DFT results

We ran AK13 on NaLi2Lu3S6 (C2/m, No. 12) and found that its hole effective mass mh* harmonically averaged over directions is 0.870 mₑ.
We ran PBEsol on RbInO2 (R3m, No. 160) (remark: doubtful) and found that its hole effective mass mh* harmonically averaged over directions is 1.794 mₑ.
When MgCdCuInSe4 (Cm, No. 8) is calculated with HSE12s (remark: doubtful), the hole effective mass mh* harmonically averaged over directions is 0.455 mₑ.
We ran PBEsol on Sr2MgP2 (Cmc21, No. 36) and found that its hole effective mass mh* harmonically averaged over directions is 0.557 mₑ, its G_VRH is 29.86 GPa, its E_Hill is 73.98 GPa, its Voigt-Reuss-Hill Poisson ratio ν_VRH is 0.239 and its longitudinal wave velocity of the polycrystalline aggregate is 5.117 km s⁻¹.
We ran PBEsol on ScCu3Ga2O6 (P-3m1, No. 164) (remark: doubtful) and found that its hole effective mass mh* harmonically averaged over directions is 8.770 mₑ.
We ran r2SCAN+D3(BJ) on CdZn3O4 (Amm2, No. 38) and found that its hole effective mass mh* harmonically averaged over directions is 0.412 mₑ.
We ran r2SCAN on MgGeAs2 (Pna21) and found that its hole effective mass mh* harmonically averaged over directions is 0.250 mₑ.
When ScSbS2F2 (Pmn21) is calculated with optB88-vdW (remark: doubtful), the hole effective mass mh* harmonically averaged over directions is 0.979 mₑ.
We ran PBEsol on Ga4Al3P4As3 (R3m, No. 160) and found that its hole effective mass mh* harmonically averaged over directions is 0.234 mₑ.
We ran PBEsol on MgBeGe2As4 (I-4, No. 82) and found that its hole effective mass mh* harmonically averaged over directions is 0.159 mₑ, its G_VRH is 34.60 GPa, its E_Hill is 88.15 GPa, its elastic tensor component C11 is 95.00 GPa and its elastic tensor component C12 is 48.88 GPa.
We ran PBEsol on GaSc2In3N6 (P3m1, No. 156) (remark: doubtful) and found that its hole effective mass mh* harmonically averaged over directions is 0.471 mₑ.
We ran r2SCAN on GaAl5Sb3As3 (P3m1) (remark: doubtful: the gap is so narrow that the bands may be inverted) and found that its hole effective mass mh* harmonically averaged over directions is 0.203 mₑ.
When Cs2Ge2BrCl5 (Cm) is calculated with TASK, the hole effective mass mh* harmonically averaged over directions is 1.076 mₑ.
When Na2LiS3 (Cm, No. 8) is calculated with PBEsol, the hole effective mass mh* harmonically averaged over directions is 1.615 mₑ, the G_VRH is 9.48 GPa, the E_Hill is 24.81 GPa, the Voigt-Reuss-Hill Poisson ratio ν_VRH is 0.309 and the longitudinal wave velocity of the polycrystalline aggregate is 4.226 km s⁻¹.
When Pb3CdS4 (C2/m, No. 12) is calculated with r2SCAN, the hole effective mass mh* harmonically averaged over directions is 0.295 mₑ.
When Cd4HgSe5 (I-4, No. 82) is calculated with r2SCAN, the hole effective mass mh* harmonically averaged over directions is 0.173 mₑ.
When Hg2Zn4S3Se3 (P3m1, No. 156) is calculated with r2SCAN, the hole effective mass mh* harmonically averaged over directions is 0.299 mₑ.
We ran PBEsol on Cd4Bi6O13 (Amm2, No. 38) (remark: doubtful) and found that its hole effective mass mh* harmonically averaged over directions is 1.552 mₑ.
When BaLaAuTe3 (Cmcm, No. 63) is calculated with PBEsol, the hole effective mass mh* harmonically averaged over directions is 0.286 mₑ, the G_VRH is 13.77 GPa, the E_Hill is 36.83 GPa, the Voigt-Reuss-Hill Poisson ratio ν_VRH is 0.337 and the longitudinal wave velocity of the polycrystalline aggregate is 2.769 km s⁻¹.
We ran PBEsol on BeCdSe2 (Pmc21, No. 26) and found that its hole effective mass mh* harmonically averaged over directions is 0.360 mₑ, its G_VRH is 26.93 GPa, its E_Hill is 70.69 GPa, its Voigt-Reuss-Hill Poisson ratio ν_VRH is 0.312 and its longitudinal wave velocity of the polycrystalline aggregate is 4.314 km s⁻¹.
We ran PBEsol+SOC on BiCrO3 (R-3c) (remark: not the ground state; doubtful: the gap is so narrow that the bands may be inverted) and found that its hole effective mass mh* harmonically averaged over directions is 2.236 mₑ.
When SrGa2H6 (R3m) is calculated with GAM (remark: doubtful), the hole effective mass mh* harmonically averaged over directions is 1.179 mₑ.
When NaKInGaF6 (F-43m, No. 216) is calculated with LDA (remark: doubtful), the hole effective mass mh* harmonically averaged over directions is 1.463 mₑ.
When Cs6Au2I3Br (C2, No. 5) is calculated with PBEsol (remark: doubtful), the hole effective mass mh* harmonically averaged over directions is 1.786 mₑ.
We ran r2SCAN on K2LiInCl6 (P-3m1) and found that its hole effective mass mh* harmonically averaged over directions is 1.633 mₑ and its maximum zone-centre vibrational frequency of the computational cell is 353.4 cm^-1.
We ran r2SCAN+SOC on NaGaIn2F6 (R-3m) and found that its hole effective mass mh* harmonically averaged over directions is 1.875 mₑ.
When Hf2ZrS6 (Cm, No. 8) is calculated with r2SCAN, the hole effective mass mh* harmonically averaged over directions is 0.678 mₑ, the maximum zone-centre vibrational frequency of the computational cell is 407.4 cm^-1 and the energy relative to the composition-weighted average of ZrS2 and HfS2 in their C2/m forms is 0.117 meV atom⁻¹.
We ran PBEsol on Rb2Na4Ag2S3O (Pm) (remark: doubtful: it relaxed to a cell whose proportions differ from the given one's by over 8%) and found that its hole effective mass mh* harmonically averaged over directions is 3.370 mₑ, its G_VRH is 5.88 GPa, its E_Hill is 15.85 GPa, its maximum zone-centre vibrational frequency of the computational cell is 575.3 cm^-1, its energy relative to the composition-weighted average of RbNa2AgO2 and RbNa2AgS2 in their Pnnm forms is 18.12 meV atom⁻¹ and its Voigt-Reuss-Hill Poisson ratio ν_VRH is 0.347.
When AlIn3P2Sb2 (Cm, No. 8) is calculated with r2SCAN, the hole effective mass mh* harmonically averaged over directions is 0.126 mₑ and the energy relative to the composition-weighted average of Al2PSb and In2PSb in their Cm forms is 6.591 meV atom⁻¹.
We ran TASK on CsAgBr2 (R-3m, No. 166) (remark: doubtful) and found that its hole effective mass mh* harmonically averaged over directions is 1.377 mₑ.
We ran TM on MgAl2ZrO6 (P-3m1, No. 164) (remark: doubtful) and found that its hole effective mass mh* harmonically averaged over directions is 1.951 mₑ.
When CsRbHCl (R3m, No. 160) is calculated with LDA (remark: doubtful), the hole effective mass mh* harmonically averaged over directions is 3.728 mₑ.